DFT results

Calculations on Zr2SnGeO8 (space group Immm) with DFT (LDA) yield a mean clamped-ion dielectric constant of 4.769 and a mean long-wavelength refractive index of 2.184.

With DFT-r2SCAN, we obtain for neutral Te on the Cd site in PbCdSeTe (space group R3m) (28-atom supercell, elemental reference states) a defect formation enthalpy ΔH_f of 2.41 eV.

Calculations on a (010)-oriented surface of GeSiN2O (space group Cc) (11.4-Å-thick slab) with GLLB-SC yield a computed E_g of 4.54 eV.

Calculations on a two-dimensional crystal of H2CrO2 (space group Cmc2_1) (N = 2 layers) with r²SCAN+rVV10 (remark: not the ground state) yield a total magnetic moment per atom of 0.80 μB per atom.